Simulation summary

crystal	symmetry	theory	K0 [GPa]
half-Heusler VNiAs	F-43m	SevenNet-l3i5 (machine-learned potential)	117
Ga2B2AsPSb2	Pm	PET-OMat-S+D3(BJ) (machine-learned potential)	80